When Ga5N3O3 (No. 25) is calculated with LAK (remark: doubtful: it includes the strain energy of another functional's geometry), the energy of formation is -1.30 eV/atom.
We ran MS1 on the cadmium copper oxide CdCuO2 (No. 122) and found that its net moment is 0.25 μB/atom.
When intermetallic ZrCu4Mg (No. 216) is calculated with SCAN, the calculated band gap is 0.00 eV.
When SrIr2SiGe (No. 107) is calculated with r²SCAN, the energy of formation is -0.84 eV/atom.
When intermetallic Ca8Pd5AuZn2 (No. 42) (Fmm2 order with 17% unlike pairs) is calculated with mBEEF, the calculated band gap is 0.00 eV.
When the magnesium lanthanum zirconium oxide MgLa2ZrO6 (No. 148) (+1.5% biaxial strain in the (0001) plane) is calculated with GAM, the hole mass (harmonic mean over directions) is 1.196 m_e, the energy relative to the unstrained cell is 4.937 meV/atom and the mean in-plane stress, positive in tension is 4.532 GPa.
We ran HSE12 on LuSb2O4Cl (No. 123) and found that its calculated smallest direct gap is 2.704 eV.
We ran GGA-PBEsol on Ge3Pb6C (No. 160) and found that its calculated band gap is 0.00 eV.